Computed values

- monoclinic HfO2 (P21/c), Sr on Hf's site next to W on Hf's site: HSE06 (remark: the host may rearrange around Sr_Hf(0)) E_b (> 0 is attractive) for neutral pair from neutral constituents 5.10 eV